Mg$_{4}$Pd$_{5}$Au (space group P4/mmm), (110)-oriented surface, film thickness 4.5 Å by r²SCAN → average nearest-neighbor distance ⟨d$_{NN}$⟩ 2.651 Å, slab thickness d between the centres of the outermost atoms 2.916 Å, shortest interatomic contact 2.625 Å
Sc2PdGa3 (space group P63/mmc), (10-10) surface, 4.6 Å film by r²SCAN → average nearest-neighbor distance ⟨d$_{NN}$⟩ 2.735 Å, slab thickness d between the centres of the outermost atoms 3.527 Å, shortest interatomic contact 2.558 Å